Q: What does r2SCAN give for Ru₄Rh₇Pt (No. 2)?
A: The Ru 4d orbital occupancy per atom is 7.1, the ruthenium 4d band centre (filled states only, Fermi level at zero) is -3.10 eV, the Rh 4d orbital occupancy per atom is 8.1, the rhodium 4d band centre (filled states only, Fermi level at zero) is -3.21 eV, the Pt 5d orbital occupancy per atom is 8.8 and the platinum 5d band centre (filled states only, Fermi level at zero) is -4.05 eV.

Q: What does r2SCAN give for Li2PbTiO4 (Pmn21)?
A: The Pb 6s orbital occupancy per atom is 1.7, the barycentre of the filled part of the Pb 6s band referenced to the valence band edge E_v is -5.49 eV, the Pb 6p orbital occupancy per atom is 1.0, the barycentre of the filled part of the Pb 6p band referenced to the valence band edge E_v is -2.93 eV, the Ti 3d orbital occupancy per atom is 2.1 and the barycentre of the filled part of the Ti 3d band referenced to the valence band edge E_v is -2.80 eV.